First-principles data

Crystal  Space group  System  Functional  Softest optical mode frequency at q = 0 (negative if unstable) [cm⁻¹]
C2H4N4  P21/c, #14  at 1.5 GPa  rVV10  38.18